Computed values

Formula  Symmetry  System  Functional  Remark  Result
Ti4BC  Imma  at 16 GPa  r²SCAN  -  DOS near EF (about ±0.4 eV) 0.624 states/eV per atom
Ni4Zr3Ge4  Immm, no. 71  -1.2% biaxial strain in the (001) plane  GGA-PBEsol  -  DOS near EF (about ±0.4 eV) 0.440 states/eV per atom; strain energy per atom 4.983 meV per atom; avg. in-plane stress (+ = tension) -4.332 GPa
WZr3Se8  R-3m, no. 166  -  rVV10  -  DOS near EF (about ±0.4 eV) 0.458 states/eV per atom; Hill shear modulus 16.36 GPa; Young's modulus (Voigt–Reuss–Hill average) 42.73 GPa; C11 104.3 GPa; C12 22.50 GPa; C13 13.98 GPa
Bi3AlNi12  P4/mmm, no. 123  -  r2SCAN+rVV10  -  DOS near EF (about ±0.4 eV) 0.717 states/eV per atom
Nb3VAs4Te4  C2  at 4 GPa  GGA-PBEsol  -  DOS near EF (about ±0.4 eV) 0.741 states/eV per atom; largest atomic spin magnetic moment 0.000 Bohr magnetons
RhIrMn3Se8  Cm, no. 8  at 4 GPa  HSE  not the ground state; doubtful: this method may have relaxed the cell to another structure than the given one  DOS near EF (about ±0.4 eV) 0.177 states/eV per atom; degree of spin polarisation around EF 87.04 %; largest atomic spin magnetic moment 4.489 Bohr magnetons
Sn7Ge4Pb  P3m1  -  GGA-PBEsol  -  DOS near EF (about ±0.4 eV) 0.116 states/eV per atom
CGe14Si  P3m1  -  TASK  -  DOS near EF (about ±0.4 eV) 0.043 states/eV per atom
Zr3O  P-31c, no. 163  on the lattice of Ti3O  GGA-PBEsol  -  DOS near EF (about ±0.4 eV) 0.505 states/eV per atom
MoTa3Se8  Imm2, no. 44  -1% uniaxial strain along [100]  r2SCAN+D3(BJ)  -  DOS near EF (about ±0.4 eV) 0.554 states/eV per atom; strain energy per atom 1.124 meV per atom; applied uniaxial stress (σ > 0 for tension) -1.597 GPa
Co21Mn2B6  Fm-3m, no. 225  -  r²SCAN  -  DOS near EF (about ±0.4 eV) 0.970 states/eV per atom; degree of spin polarisation around EF -55.19 %; largest atomic spin magnetic moment 3.487 Bohr magnetons
Al8Rh5Ir  P2/m, no. 10  -1.5% biaxial strain in the (001) plane  GGA-PBEsol  -  DOS near EF (about ±0.4 eV) 0.416 states/eV per atom; strain energy per atom 6.299 meV per atom; avg. in-plane stress (+ = tension) -4.606 GPa
Sn2SbTe2Se  Pm  -  r2SCAN+rVV10  -  DOS near EF (about ±0.4 eV) 0.213 states/eV per atom
GaAg2Mn  P4/mmm, no. 123  -  mTASK  -  DOS near EF (about ±0.4 eV) 0.301 states/eV per atom; largest atomic spin magnetic moment 4.291 Bohr magnetons
Pt3WSe8  C2/m, no. 12  -  rSCAN  -  DOS near EF (about ±0.4 eV) 0.346 states/eV per atom
BiLa4Mg4P3O2  Amm2, no. 38  -  r2SCAN+D3(BJ)-ATM  -  DOS near EF (about ±0.4 eV) 0.449 states/eV per atom
Y5ScSb6  C2/m  +0.75% biaxial strain in the (001) plane  HLE17  -  DOS near EF (about ±0.4 eV) 0.125 states/eV per atom
Zn2NiCoSc2  C2/m, no. 12  -  GGA-PBEsol  -  DOS near EF (about ±0.4 eV) 0.772 states/eV per atom; ΔE vs. Pmma order -4.922 meV per atom
gamma-brass In4Au9  -  +3% biaxial strain in the (001) plane  AM05  -  DOS near EF (about ±0.4 eV) 0.273 states/eV per atom
Ni13Ti3  P-6m2, no. 187  -  GGA-PBEsol  -  DOS near EF (about ±0.4 eV) 1.093 states/eV per atom; degree of spin polarisation around EF -19.30 %; largest atomic spin magnetic moment 0.549 Bohr magnetons
PtIrRuMo3  Amm2, no. 38  -1.2% uniaxial strain along [001]  GGA-PBEsol  -  DOS near EF (about ±0.4 eV) 0.777 states/eV per atom; applied uniaxial stress (σ > 0 for tension) -4.505 GPa
HfSb  Cmcm, no. 63  -  BEEF-vdW  -  DOS near EF (about ±0.4 eV) 0.541 states/eV per atom
NbTaCr2C4  R3m, no. 160  R3m order with 20% unlike pairs  GGA-PBEsol  -  DOS near EF (about ±0.4 eV) 0.612 states/eV per atom; degree of spin polarisation around EF 28.51 %; largest atomic spin magnetic moment 1.305 Bohr magnetons; energy measured from that of the R-3m ordering with an unlike-pair fraction of 40% 10.50 meV per atom
Al3Ru4Nb  I4_1/amd, no. 141  -  HSE  -  DOS near EF (about ±0.4 eV) 0.330 states/eV per atom